r²SCAN+D4 run on CuNbF6 [#148] finished: volume = 13.3 Å^3/atom
HSE run on La3Si2O8Cl [#15] finished: computed minimum direct energy gap = 6.92 eV
r²SCAN run on ThPtSb [#187] finished: ρ_calc = 12.41 g cm⁻³, energy relative to competing phases = 132 meV/atom, atomisation energy per atom = 5.87 eV per atom, total density of states (TDOS) at EF = 0.41 per eV per atom
GGA-PBEsol run on YBe2Al2 [#139] finished: intrinsic resistivity at 300 K = 9.7 uOhm cm